First-principles data

We ran DFT (r2SCAN) on Pb2Hg4O(NO3)6 in Fd-3m and found that its Vzz at the N nucleus is -0.32 ×10²¹ V/m², its EFG asymmetry (N) is 0.79, its N quadrupolar coupling magnitude is 0.158 MHz and its highest N NQR frequency is 0.149 MHz.